Calculated properties

optB88-vdW//r2SCAN+rVV10 predicts that the reaction Ru(tmm)(CO)3 → Ru(tmm)(CO)2* + CO* (Ru(tmm)(CO)3 = tricarbonyl(trimethylenemethane)ruthenium) at a full inhibitor layer of C6H6 (bound by C6H6 → C6H6*; 2.5 per nm²), less one molecule per cell, on bare Ru(0001) (1.57 nm² cell) (remark: not checked against measurements) has an energy of the transition state with respect to the separated reactants of -3.37 eV, an activation energy Ea referenced to the adsorbed state of 0.07 eV, a ΔETS = ETS(with inhibitor) − ETS(without inhibitor), best site on each surface of -0.22 eV and an adsorbed-product state energy with respect to the isolated reactants of -3.74 eV.
optB88-vdW//r2SCAN+rVV10 predicts that the reaction O-[C4H12NSi]* + Ta(NMe2)5 → O-Ta(NMe2)4* + [C4H12NSi]NMe2 (Ta(NMe2)5 = pentakis(dimethylamido)tantalum) at a full inhibitor layer of bis(dimethylamino)dimethylsilane (bound by SiMe2(NMe2)2 + H* → SiC4H12N* + C2H7N; 2.1 per nm²), less one molecule per cell, on amorphous SiO2 film surface with an areal OH density of 4.1/nm² (surface cell area 1.45 nm²) (remark: not checked against measurements; from a constrained structure, not a true saddle; one patch of a glass that a learned potential made; the reference layer relaxed to a lower form; the slab has a lower form) has an energy of the transition state with respect to the separated reactants of 0.65 eV and an activation energy Ea referenced to the adsorbed state of 1.86 eV.
optB88-vdW//r2SCAN+rVV10 predicts that the reaction Ru(tmm)(CO)3 → Ru(tmm)(CO)2* + CO* (Ru(tmm)(CO)3 = tricarbonyl(trimethylenemethane)ruthenium) at a full inhibitor layer of bis(dimethylamino)dimethylsilane (bound by SiMe2(NMe2)2 → SiC6H17N2* + ½ H2; 1.2 per nm²), less one molecule per cell, on bare Pt(111) (1.67 nm² cell) (remark: not checked against measurements) has an energy of the transition state with respect to the separated reactants of -3.12 eV, an activation energy Ea referenced to the adsorbed state of 0.30 eV, a ΔETS = ETS(with inhibitor) − ETS(without inhibitor), best site on each surface of -0.09 eV and an adsorbed-product state energy with respect to the isolated reactants of -3.57 eV.
optB88-vdW//r2SCAN+rVV10 gives the reaction [C8H17O3P]H* + MoCl5 → [C8H17O3P]MoCl4* + HCl at a full inhibitor layer of octylphosphonic acid (bound by OctPO3H2 + NH2* → PC8H18O3* + NH3; 4.3 per nm²), less one molecule per cell, on a-Si3N4 slab terminated by NH2 (4.3 nm⁻²) and NH (4.3 nm⁻²) (surface cell area 1.16 nm²) (remark: not checked against measurements; an unconfirmed saddle; its edge-sharing tetrahedra may be unusually reactive; one patch of a glass that a learned potential made; the reference layer relaxed to a lower form; the slab has a lower form) an energy of the transition state with respect to the separated reactants of 0.35 eV and an activation energy Ea referenced to the adsorbed state of 1.06 eV.
ωB97M-V//r2SCAN+rVV10 gives the reaction O-H* + MoO2Cl2 → O-MoO2Cl* + HCl at a full inhibitor layer of butylphosphonic acid (bound by BuPO3H2 + OH* → PC4H10O3* + H2O; 4.5 per nm²) on hydroxylated monoclinic ZrO2(-111), with 4.5 bridging OH per nm² (1.33 nm² cell) (remark: not checked against measurements; from a constrained structure, not a true saddle; the reference layer relaxed to a lower form) an energy of the transition state with respect to the separated reactants of 3.02 eV, an activation energy Ea referenced to the adsorbed state of 3.58 eV and a ΔETS = ETS(with inhibitor) − ETS(without inhibitor), best site on each surface of 5.17 eV.
rev-vdW-DF2//r2SCAN+rVV10 predicts that the reaction O-H* + Hf(NMe2)4 → O-Hf(NMe2)3* + HNMe2 (Hf(NMe2)4 = tetrakis(dimethylamido)hafnium) at a full inhibitor layer of bis(dimethylamino)dimethylsilane (bound by SiMe2(NMe2)2 + H* → SiC4H12N* + C2H7N; 3.1 per nm²), less one molecule per cell, on amorphous Ta2O5 film surface with an areal OH density of 4.7/nm² (surface cell area 1.27 nm²) (remark: not checked against measurements; from a constrained structure, not a true saddle; one patch of a glass that a learned potential made; the slab has a lower form) has an energy of the transition state with respect to the separated reactants of -0.37 eV and an activation energy Ea referenced to the adsorbed state of 0.27 eV.
HSE06-D3(BJ)//r2SCAN+rVV10 predicts that the reaction [C2H6N]* + MoCl5 → Cl* + [C2H6N]MoCl4* at a full inhibitor layer of (dimethylamino)trimethylsilane (bound by SiMe3(NMe2) → SiC3H9* + C2H6N*; 0.8 per nm²) on clean amorphous HfO2 (surface cell area 1.19 nm²) (remark: not checked against measurements; from a constrained structure, not a true saddle; one patch of a glass that a learned potential made; the true top may be higher) has an energy of the transition state with respect to the separated reactants of -1.43 eV and an activation energy Ea referenced to the adsorbed state of 2.11 eV.
r2SCAN+rVV10 predicts that the reaction Si-CH3 + NH3 → Si-NH2 + CH4 of one molecule with one Si-CH3 bond in hydrogenated amorphous silicon-carbon alloy (a-SiC:H) with 42 at.% H (model composition Si40C44H60) (attack at Si in 4-fold C coordination, breaking a typical 1.89 Å bond to C, which has 3 H and 1 Si nearest neighbors and bond angles of 104°, 109° and 122° with that bond) (remark: barely checked against measurements; the glass is a bond-switching model; probably about 0.2 eV too low, to judge by coupled cluster on molecules) has a barrier height ΔE‡ relative to the infinitely separated molecule and glass of 2.38 eV and a reaction barrier measured from the molecule's most stable state beside the bond of 2.75 eV.